r2SCAN meta-GGA predicts that RhZnLi2F8 (space group Cmmm, no. 65) has a depth of the other spin channel's band edge below the valence band maximum of 0.16 eV and a spin splitting between the conduction band edges of 2.03 eV.
r2SCAN+U predicts that MnRa2B6O12 (space group R-3, no. 148) has a depth of the other spin channel's band edge below the valence band maximum of 1.67 eV and a spin splitting between the conduction band edges of 0.10 eV.
r2SCAN+U gives Np2CmO6 (space group C2) a depth of the other spin channel's band edge below the valence band maximum of 1.70 eV and a spin splitting between the conduction band edges of 0.87 eV.
r2SCAN meta-GGA predicts that W2GdCsO8 (space group P-3m1, no. 164) has a depth of the other spin channel's band edge below the valence band maximum of 0.00 eV and a spin splitting between the conduction band edges of 0.20 eV.
r2SCAN+U predicts that Mg6VO8 (space group Fm-3m) has a depth of the other spin channel's band edge below the valence band maximum of 1.80 eV and a spin splitting between the conduction band edges of 0.70 eV.
r2SCAN+rVV10 predicts that Eu2I3Br (space group P3m1, no. 156) has a depth of the other spin channel's band edge below the valence band maximum of 2.75 eV and a spin splitting between the conduction band edges of 0.55 eV.
r2SCAN+U predicts that Mo2EuFrO8 (space group P-3m1, no. 164) has a depth of the other spin channel's band edge below the valence band maximum of 0.50 eV and a spin splitting between the conduction band edges of 3.44 eV.
r2SCAN+U predicts that CeB2O4F (space group Pbca, no. 61) has a depth of the other spin channel's band edge below the valence band maximum of 2.95 eV and a spin splitting between the conduction band edges of 0.84 eV.
r2SCAN meta-GGA gives AmFr2F8 (space group I4/mmm, no. 139) a depth of the other spin channel's band edge below the valence band maximum of 0.11 eV and a spin splitting between the conduction band edges of 1.46 eV.
r2SCAN+U predicts that K3MoF7 (space group Cm) has a depth of the other spin channel's band edge below the valence band maximum of 2.22 eV and a spin splitting between the conduction band edges of 0.83 eV.
r2SCAN+U gives V2TaO6 (space group Amm2, no. 38) a depth of the other spin channel's band edge below the valence band maximum of 1.70 eV and a spin splitting between the conduction band edges of 0.96 eV.
r2SCAN+rVV10 gives PuNpCs2Se4 (space group P2/m, no. 10) a depth of the other spin channel's band edge below the valence band maximum of 1.73 eV and a spin splitting between the conduction band edges of 0.74 eV.
r2SCAN+U+rVV10 predicts that MnCuCl5 (space group C2/c, no. 15) has a depth of the other spin channel's band edge below the valence band maximum of 0.81 eV and a spin splitting between the conduction band edges of 2.78 eV.
r2SCAN+U predicts that WNiLi4O6 (space group C2, no. 5) has a depth of the other spin channel's band edge below the valence band maximum of 0.47 eV and a spin splitting between the conduction band edges of 0.05 eV.
r2SCAN meta-GGA predicts that NbLiRbF6 (space group P-31c, no. 163) has a depth of the other spin channel's band edge below the valence band maximum of 5.51 eV and a spin splitting between the conduction band edges of 0.45 eV.
r2SCAN+U+rVV10 gives Pa6MnCl15 (space group Fmm2, no. 42) a depth of the other spin channel's band edge below the valence band maximum of 0.27 eV and a spin splitting between the conduction band edges of 0.24 eV.